DFT results

- Me-amd* + SiCl$_3$* formation from SiCl$_3$N(C(CH$_3$)(NCH$_3$))(CH$_3$)* on (111)-oriented, Si-terminated NiSi$_2$, Me-amd: N,N'-dimethylacetamidinate: harmonic transition-state theory on rev-vdW-DF2 (remark: this method missed its lab check on barriers; a lower, chelated state may have been missed; only an estimate, as no saddle converged) log10 of the forward rate constant in s⁻¹ (200 °C) 3.5, log10 of the forward rate constant in s⁻¹ (300 °C) 5.2, log10 of the forward rate constant in s⁻¹ (400 °C) 6.4
- cyclo[CH(O)CHCHCHCHCH]* + O* → cyclo[CCH(O)CHCHCHCH]* + OH* on Mo(111): harmonic transition-state theory on rev-vdW-DF2 (remark: this method missed its lab check on barriers) log10 of the forward rate constant in s⁻¹ (200 °C, per site at unit coverages) -1.9, log10 of the forward rate constant in s⁻¹ (300 °C, per site at unit coverages) 0.8, log10 of the forward rate constant in s⁻¹ (400 °C, per site at unit coverages) 2.6, log10 of the backward rate constant in s⁻¹ (300 °C, per site at unit coverages) 3.6
- surface reaction BH$_3$_ads → BH$_2$_ads + H_ads on single-crystal Ru(10$\bar{1}$1): harmonic transition-state theory on RPBE//rev-vdW-DF2 log10 of the forward rate constant in s⁻¹ (200 °C) 12.2, log10 of the forward rate constant in s⁻¹ (300 °C) 12.5, log10 of the forward rate constant in s⁻¹ (400 °C) 12.7, log10 of the backward rate constant in s⁻¹ (300 °C, per site at unit coverages) 8.6, log10 of the reaction probability per collision from the gas (300 °C) 0.0
- SiBr$_2$I(a) → SiBrI(a) + Br(a) step on the C49-TiSi$_2$(021) slab terminated by Si (bulk cell with a < c < b): harmonic transition-state theory on RPBE//rev-vdW-DF2 (remark: the surface itself rearranges; a bond is so stretched that an adsorbate may be little more than its pieces; the barrier may be far too high, as the path may not begin at the reactant's lowest pose) log10 of the forward rate constant in s⁻¹ (200 °C) 8.6, log10 of the forward rate constant in s⁻¹ (300 °C) 9.4, log10 of the forward rate constant in s⁻¹ (400 °C) 9.9
- the reaction CH3N(CH3)CHO* → CH3N(CH3)CO* + H* on Cu(111): harmonic transition-state theory on r²SCAN+rVV10//rev-vdW-DF2 (remark: the same calculation in rev-vdW-DF2 missed its lab check on barriers) log10 of the forward rate constant in s⁻¹ (200 °C) 3.9, log10 of the forward rate constant in s⁻¹ (300 °C) 5.5, log10 of the forward rate constant in s⁻¹ (400 °C) 6.6, log10 of the backward rate constant in s⁻¹ (300 °C, per site at unit coverages) 6.5, log10 of the reaction probability per collision from the gas (300 °C) -3.8
- Ir(211): cyclo[CH$_2$CH$_2$CH$_2$CH$_2$CH$_2$CH]* → cyclo[CH$_2$CH$_2$CH$_2$CH$_2$CHCH]* + H*: harmonic transition-state theory on optB88-vdW//rev-vdW-DF2 (remark: the same calculation in rev-vdW-DF2 missed its lab check on barriers) log10 of the forward rate constant in s⁻¹ (200 °C) 10.3, log10 of the forward rate constant in s⁻¹ (300 °C) 10.8, log10 of the forward rate constant in s⁻¹ (400 °C) 11.2, log10 of the backward rate constant in s⁻¹ (300 °C, per site at unit coverages) 4.1
- reaction Ti(N(CH3)2)2Cl2* + H* → Ti(N(CH3)2)Cl2* + HN(CH3)2* on Al-terminated Al3Ti(110): harmonic transition-state theory on optB88-vdW//rev-vdW-DF2 (remark: the same calculation in rev-vdW-DF2 missed its lab check on barriers) log10 of the forward rate constant in s⁻¹ (200 °C, per site at unit coverages) 1.3, log10 of the forward rate constant in s⁻¹ (300 °C, per site at unit coverages) 3.6, log10 of the forward rate constant in s⁻¹ (400 °C, per site at unit coverages) 5.3, log10 of the backward rate constant in s⁻¹ (300 °C, per site at unit coverages) 2.9
- splitting of chemisorbed CH$_3$ into adsorbed CH$_2$ and a hydrogen adatom on Al-terminated θ-CuAl$_2$(001): harmonic transition-state theory on RPBE//rev-vdW-DF2 log10 of the forward rate constant in s⁻¹ (200 °C) -4.0, log10 of the forward rate constant in s⁻¹ (300 °C) -1.2, log10 of the forward rate constant in s⁻¹ (400 °C) 0.8, log10 of the backward rate constant in s⁻¹ (300 °C, per site at unit coverages) -0.1
- Cl atom transfer from adsorbed SiBrCl to the Si-terminated NbSi$_2$(10$\bar{1}$2) surface, leaving SiBr*: harmonic transition-state theory on RPBE//rev-vdW-DF2 log10 of the forward rate constant in s⁻¹ (200 °C) 9.2, log10 of the forward rate constant in s⁻¹ (300 °C) 9.7, log10 of the forward rate constant in s⁻¹ (400 °C) 10.1, log10 of the backward rate constant in s⁻¹ (300 °C, per site at unit coverages) 2.9
- Mo(NH$_2$)F$_2$(ad) → Mo(NH$_2$)F(ad) + F(ad) on β-Mo$_2$N(001) (Mo/N-terminated): harmonic transition-state theory on rev-vdW-DF2 (remark: this method missed its lab check on barriers) log10 of the forward rate constant in s⁻¹ (200 °C) 7.4, log10 of the forward rate constant in s⁻¹ (300 °C) 8.3, log10 of the forward rate constant in s⁻¹ (400 °C) 9.0, log10 of the backward rate constant in s⁻¹ (300 °C, per site at unit coverages) 8.6
- N atom transfer from adsorbed CH$_3$N to the Si-terminated Mo$_5$Si$_3$(110) surface, leaving CH$_3$*: harmonic transition-state theory on optB88-vdW//rev-vdW-DF2 (remark: the same calculation in rev-vdW-DF2 missed its lab check on barriers) log10 of the forward rate constant in s⁻¹ (200 °C) -9.4, log10 of the forward rate constant in s⁻¹ (300 °C) -5.4, log10 of the forward rate constant in s⁻¹ (400 °C) -2.5, log10 of the backward rate constant in s⁻¹ (300 °C, per site at unit coverages) -4.5
- Al(CH$_3$)F* → AlF* + CH$_3$* on Al/Ir-terminated IrAl(110): harmonic transition-state theory on rev-vdW-DF2 (remark: this method missed its lab check on barriers) log10 of the forward rate constant in s⁻¹ (200 °C) 4.3, log10 of the forward rate constant in s⁻¹ (300 °C) 5.8, log10 of the forward rate constant in s⁻¹ (400 °C) 6.9, log10 of the backward rate constant in s⁻¹ (300 °C, per site at unit coverages) 5.9
- the reaction COOH* → CO* + OH* on Ru/Si-terminated CsCl-type RuSi(110): harmonic transition-state theory on RPBE//rev-vdW-DF2 log10 of the forward rate constant in s⁻¹ (200 °C) 10.5, log10 of the forward rate constant in s⁻¹ (300 °C) 11.1, log10 of the forward rate constant in s⁻¹ (400 °C) 11.5, log10 of the backward rate constant in s⁻¹ (300 °C, per site at unit coverages) -0.6
- surface reaction CH$_3$C(CH)NH$_2$_ads → CH$_3$C(C)NH$_2$_ads + H_ads on single-crystal Rh(111): harmonic transition-state theory on RPBE//rev-vdW-DF2 log10 of the forward rate constant in s⁻¹ (200 °C) 9.4, log10 of the forward rate constant in s⁻¹ (300 °C) 10.0, log10 of the forward rate constant in s⁻¹ (400 °C) 10.5, log10 of the backward rate constant in s⁻¹ (300 °C, per site at unit coverages) 8.0
- C$_2$H$_2$(ads) → CHC(ads) + H(ads) on ε-TaN(10$\bar{1}$1) (N termination): harmonic transition-state theory on optB88-vdW//rev-vdW-DF2 (remark: the same calculation in rev-vdW-DF2 missed its lab check on barriers) log10 of the forward rate constant in s⁻¹ (200 °C) 1.2, log10 of the forward rate constant in s⁻¹ (300 °C) 3.3, log10 of the forward rate constant in s⁻¹ (400 °C) 4.9, log10 of the backward rate constant in s⁻¹ (300 °C, per site at unit coverages) 3.0, log10 of the reaction probability per collision from the gas (300 °C) 0.0
- Mo(PF$_3$)$_2$* → Mo(PF$_3$)* + PF$_3$* on the Si-terminated (10$\bar{1}$1) surface of hexagonal MoSi$_2$: harmonic transition-state theory on r²SCAN+rVV10//rev-vdW-DF2 (remark: the same calculation in rev-vdW-DF2 missed its lab check on barriers; only an estimate, as no saddle converged) log10 of the forward rate constant in s⁻¹ (200 °C) -2.8, log10 of the forward rate constant in s⁻¹ (300 °C) 0.1, log10 of the forward rate constant in s⁻¹ (400 °C) 2.1, log10 of the backward rate constant in s⁻¹ (300 °C, per site at unit coverages) 4.2